Calculated properties

According to PBE, IrO2 in P42/mnm has a density of states within about 0.2 eV of the Fermi level of 0.516 states/eV per atom, a Drude plasma energy (mean over directions) of 3.750 eV, a Drude plasma energy (in the basal plane) of 4.051 eV, a Drude plasma energy (along c) of 3.060 eV, a resistivity times mean free path, ρλ (mean over directions) of 12.25 10⁻¹⁶ Ω m² and a resistivity times mean free path, ρλ (in the basal plane) of 10.93 10⁻¹⁶ Ω m².

According to MACE-MPA-0 (machine-learned potential), Mo3Fe3Sn2 in Amm2 (-2.4% uniaxial strain along [001]) has a volume of 15.5 Å³/atom.